At the r2SCAN+U level, TaMoO4 (P-421m) shows a G of 91 GPa and a modulus of elasticity in tension of 240 GPa.
According to r²SCAN, LaRhB (C2/m) has a mass density of 7.45 g/cm^3, a cohesive energy E_c of 5.56 eV per atom and a DOS at E_F of 0.506 per eV per atom.
At the r2SCAN+rVV10 level, ScSiBi4 (P4/nmm, tetragonal) shows a mass density of 8.71 g/cm^3, an E_hull (compound itself excluded from the hull) of 219 meV/atom, a cohesive energy E_c of 3.28 eV per atom and a DOS at E_F of 0.50 per eV per atom.
According to HSE, Bi2Tc2O7 (Ima2, orthorhombic) has a calculated smallest direct band-gap energy E_g,dir of 2.37 eV.
At the r2SCAN+U level, BaMnO2 (P3_121, trigonal) shows a volume of 17.5 A^3/atom.
According to r²SCAN, YGa3O6 (Pna2_1, orthorhombic) has a magnetization M of 0.00 μB/atom.
At the r2SCAN+U level, NbV2O6 (Cc, monoclinic) shows a volume of 11.9 A^3/atom.
According to r²SCAN, Mg3IrO6 (P-31c, trigonal) has a calculated band gap of 0.50 eV.
According to r2SCAN+rVV10, SiCO4 (P2/c, monoclinic) has a mass density of 2.07 g/cm^3, an E_hull (compound itself excluded from the hull) of 29 meV/atom and a cohesive energy E_c of 6.18 eV per atom.
According to r²SCAN, Na9Ni7Al12O36 (Amm2) has a mass density of 3.80 g/cm^3, an E_hull (compound itself excluded from the hull) of 60 meV/atom and a cohesive energy E_c of 5.17 eV per atom.
At the r²SCAN level, a rhombohedral mercury titanate(02-21) slab (R3c, rhombohedral) shows a surface energy per unit area of 0.88 J/m2.
At the r²SCAN level, the (011) surface of Zn2Ta2O7 (P-1) shows a surface energy per unit area of 0.59 J/m2.